According to LDA, WPF [P-6m2] (remark: doubtful: it includes the strain energy of another functional's geometry) has a formation enthalpy of -0.51 eV/atom.